Computed values

At the DFT (PBEsol) level, CuRu₂W in #225 shows a bulk modulus of 293 GPa. At the r2SCAN+D3(BJ)-ATM+SOC level, MoSiZr in #189 shows a heat of formation of -0.7 eV per atom. According to N12-SX, CdNa₂P₂Zn in #187 has a calculated minimum direct band gap of 1.173 eV. According to hybrid DFT (HSE06), AgPtW in #129 (-2.4% equibiaxial strain in (001)) (remark: without LO-TO splitting) has a top zone-centre optical mode of 230 cm⁻¹.